Simulation summary

We ran GGA-PBEsol on TaV₂Mo₅ (No. 139) (using the TaNb₂Mo₅ cell parameters) (remark: without LO-TO splitting) and found that its highest-frequency Γ mode without LO–TO splitting is 282 cm-1.
When MgIn₂HfO₆ (No. 146) (uniaxially strained by -1.5% along [112̄0]) is calculated with GGA-PBEsol (remark: without LO-TO splitting), the highest-frequency Γ mode without LO–TO splitting is 659 cm-1.
When Au₃Cu (No. 139) is calculated with HSE (remark: without LO-TO splitting), the highest-frequency Γ mode without LO–TO splitting is 152 cm-1.
When alpha-Bi₂O₃ (+0.8% biaxial strain parallel to (001)) is calculated with GGA-PBEsol (remark: without LO-TO splitting), the highest-frequency Γ mode without LO–TO splitting is 519 cm-1.